Computed values

Compound & Symmetry & Functional & Result \\
\hline
tetragonal Co-Ni-Pd-Cu compound CoNi$_2$Pd$_2$Cu$_3$ & P4mm & PET-OMat-S (machine-learned potential) & isotropic shear modulus μ (Hill approximation) 56.01 GPa; E$_{VRH}$ 150.8 GPa; elastic modulus C$_{11}$ 223.9 GPa; elastic modulus C$_{12}$ 114.4 GPa; elastic modulus C$_{13}$ 152.3 GPa; elastic modulus C$_{33}$ 184.6 GPa \\
TiSi3C4 & Amm2 & r²SCAN & isotropic shear modulus μ (Hill approximation) 126.7 GPa; E$_{VRH}$ 315.5 GPa; Poisson's ratio from the Hill-averaged bulk and shear moduli 0.245; longitudinal sound speed in the polycrystalline material 10.52 km/s; speed of sound (shear waves, polycrystal) 6.112 km/s \\